Calculated properties

Q: What does r2SCAN give for Sc₅Se₆ in C2/m?
A: The ρ_calc is 4.84 g/cm3, the energy relative to the most stable decomposition products is -23 meV/atom, the cohesive energy of the solid is 5.15 eV/atom and the DOS(EF) is 0.48 per eV per atom.

Q: What does r2SCAN give for Ni₂FeMo₃N in Fd3̄m?
A: The ρ_calc is 9.38 g/cm3, the energy relative to the most stable decomposition products is 38 meV/atom, the cohesive energy of the solid is 5.29 eV/atom and the DOS(EF) is 0.78 per eV per atom.

Task: estimate the r²SCAN+rVV10 result for Sb4SeS6 in P2.
Answer: ρ_calc 4.26 g/cm3, energy relative to the most stable decomposition products 66 meV/atom and cohesive energy of the solid 3.16 eV/atom

Experimentally, W3Y2O12 (Pbcn) has a density of 4.4 g/cm³.
Task: estimate the r2SCAN result for W₃Y₂O₁₂ in R3̄c.
Answer: ρ_calc 4.10 g/cm3, energy relative to the most stable decomposition products 17 meV/atom and cohesive energy of the solid 6.74 eV/atom

Task: estimate the r2SCAN result for Zr₃MgC in Pm3̄m.
Answer: ρ_calc 5.30 g/cm3, energy relative to the most stable decomposition products 47 meV/atom, cohesive energy of the solid 5.69 eV/atom and DOS(EF) 0.48 per eV per atom

Task: estimate the r2SCAN result for MgPtSn in P63mc.
Answer: ρ_calc 9.35 g/cm3, energy relative to the most stable decomposition products 142 meV/atom, cohesive energy of the solid 4.14 eV/atom and DOS(EF) 0.34 per eV per atom

Task: estimate the r2SCAN result for Al₅Cu₃Y₂ in P4mm.
Answer: ρ_calc 4.76 g/cm3, energy relative to the most stable decomposition products 33 meV/atom, cohesive energy of the solid 4.26 eV/atom and DOS(EF) 0.35 per eV per atom

Q: What does r2SCAN give for Ti₄BiSr₂KO₁₂ in Pmm2?
A: The ρ_calc is 5.44 g/cm3, the energy relative to the most stable decomposition products is 14 meV/atom and the cohesive energy of the solid is 6.03 eV/atom.

Task: estimate the r2SCAN result for Th₃Sc₂Be₃O₁₂ in Ia3̄d.
Answer: ρ_calc 7.15 g/cm3, energy relative to the most stable decomposition products 160 meV/atom and cohesive energy of the solid 7.15 eV/atom

Task: estimate the r²SCAN+rVV10 result for Mg₂Sb₃B₄F₂₅ in P1.
Answer: ρ_calc 3.61 g/cm3, energy relative to the most stable decomposition products 25 meV/atom and cohesive energy of the solid 4.75 eV/atom

Task: estimate the r2SCAN result for SnInCo₃S₂ in R3̄m.
Answer: ρ_calc 7.31 g/cm3, energy relative to the most stable decomposition products 34 meV/atom and cohesive energy of the solid 4.01 eV/atom

In experiments on Li2B4O7 (I41cd), the density is 2.437 g/cm³ (diomignite, natural mineral, X-ray).
Task: estimate the r2SCAN result for Li₂B₄O₇ in I4₁cd.
Answer: ρ_calc 2.40 g/cm3, energy relative to the most stable decomposition products 1 meV/atom and cohesive energy of the solid 6.27 eV/atom

Q: What does PBEsol give for SnInAu₂Pt₂Th₂ in P3̄m1?
A: The ρ_calc is 14.11 g/cm3, the energy relative to the most stable decomposition products is 38 meV/atom and the DOS(EF) is 0.85 per eV per atom.

Task: estimate the r2SCAN result for Be₄AuCu₃ in R3.
Answer: ρ_calc 8.29 g/cm3, energy relative to the most stable decomposition products 77 meV/atom, cohesive energy of the solid 3.84 eV/atom and DOS(EF) 0.26 per eV per atom

Q: What does r2SCAN give for BiLa₃ in Pm3̄m?
A: The ρ_calc is 7.98 g/cm3, the energy relative to the most stable decomposition products is 80 meV/atom, the cohesive energy of the solid is 4.13 eV/atom and the DOS(EF) is 1.23 per eV per atom.

Q: What does r²SCAN+U+rVV10 give for TiCaCl₆ in R3̄?
A: The ρ_calc is 2.54 g/cm3 and the energy relative to the most stable decomposition products is 39 meV/atom.

Q: What does r2SCAN give for RhAuAg₂S₄ in Pbam?
A: The ρ_calc is 6.81 g/cm3, the energy relative to the most stable decomposition products is 10 meV/atom and the cohesive energy of the solid is 3.60 eV/atom.

Task: estimate the r2SCAN result for Cu₇Ge in Pmn2₁.
Answer: ρ_calc 9.06 g/cm3, energy relative to the most stable decomposition products 4 meV/atom, cohesive energy of the solid 3.89 eV/atom and DOS(EF) 0.24 per eV per atom

Task: estimate the r²SCAN+rVV10 result for ordered Hg₀.₂₅Cd₀.₇₅S in P4̄3m.
Answer: ρ_calc 5.50 g/cm3, energy relative to the most stable decomposition products 15 meV/atom and cohesive energy of the solid 2.75 eV/atom

Task: estimate the r2SCAN result for Nb₂BaNaO₆ in Fm3̄m.
Answer: ρ_calc 5.61 g/cm3, energy relative to the most stable decomposition products -4 meV/atom, cohesive energy of the solid 6.22 eV/atom and DOS(EF) 0.18 per eV per atom

Task: estimate the r²SCAN+rVV10 result for Mg3Pt4In8 in Pm-3m.
Answer: ρ_calc 10.22 g/cm3, energy relative to the most stable decomposition products 177 meV/atom, cohesive energy of the solid 3.78 eV/atom and DOS(EF) 0.21 per eV per atom

Task: estimate the r2SCAN result for BaNb3S6 in P-62m.
Answer: ρ_calc 4.35 g/cm3, energy relative to the most stable decomposition products -77 meV/atom, cohesive energy of the solid 5.52 eV/atom and DOS(EF) 0.32 per eV per atom

Q: What does r2SCAN give for In₂Ag₃O₄ in R3̄m?
A: The ρ_calc is 7.89 g/cm3, the energy relative to the most stable decomposition products is 46 meV/atom, the cohesive energy of the solid is 3.81 eV/atom and the DOS(EF) is 0.06 per eV per atom.

Task: estimate the r²SCAN+rVV10 result for CdTe₂ in Pa3̄.
Answer: ρ_calc 6.60 g/cm3, energy relative to the most stable decomposition products 42 meV/atom and cohesive energy of the solid 2.40 eV/atom